First-principles data

| crystal | symmetry | case | method | remark | highest optical phonon frequency at Γ [cm^-1] |
|---|---|---|---|---|---|
| Pb3Se2Sn3Te4 | C2/m, #12 | - | PBEsol | doubtful: differences from other cells or methods may come from unequal k-meshes, smearings or other settings; without LO-TO splitting | 121 |
| Ba3Sc2Cu2O5Se2 | I4/mmm | on the lattice of Ba3Sc2Cu2O5S2 | SevenNet-0 (machine-learned potential) | without LO-TO splitting | 680 |
| Br6InRbZn | P312, #149 | - | PET-OMAD-S (machine-learned potential) | without LO-TO splitting | 193 |
| GeRuZn2 | P63/mmc, #194 | - | SevenNet-l3i5 (machine-learned potential) | doubtful: it relaxed to a cell whose proportions differ from the given one's by over 8%; without LO-TO splitting | 218 |
| GaO3V | R-3, #148 | at the lattice parameters of VAlO3 | PBEsol | without LO-TO splitting | 737 |
| As2S6Ti | R3, #146 | - | PET-OMAD-S+D3(BJ) (machine-learned potential) | without LO-TO splitting | 410 |
| ordered Sn0.0625Ge0.75Si0.1875 | P3m1, #156 | -3% isotropic strain within the (0001) plane | r2SCAN | without LO-TO splitting | 415 |
| Rb2KAu3Bi2 | R-3m | - | HSE12s | without LO-TO splitting | 156 |
| ReSSe | P2/m, #10 | - | rVV10 | without LO-TO splitting | 411 |
| LiKMoO4 | I-4 | - | PBEsol | without LO-TO splitting | 907 |
| 2H delafossite AlAuO2 | - | - | r2SCAN | without LO-TO splitting | 797 |
| F6NiSn | R-3, #148 | P = 2.5 GPa | PBEsol | without LO-TO splitting | 578 |